MACE-MPA-0 (machine-learned potential) run on NaBaSrO6I (F-43m) finished: bulk modulus B = 78 GPa
r²SCANh+SOC run on tetragonal strontium indium aluminum telluride SrInAlTe4 (P4/nbm), on the lattice of BaInAlTe4 finished: computed lowest direct band-gap energy E_dir = 1.657 eV
LDA (VWN) run on Lu2AlGaN4 (C2/m) (remark: doubtful) finished: me* = 0.34 mₑ
HSE12s run on cubic V-Ni-Ga compound VNi2Ga (Fm-3m) finished: N(E) within ~0.2 eV of EF = 0.440 states/eV per atom, mean Fermi speed = 4.713 10⁵ m/s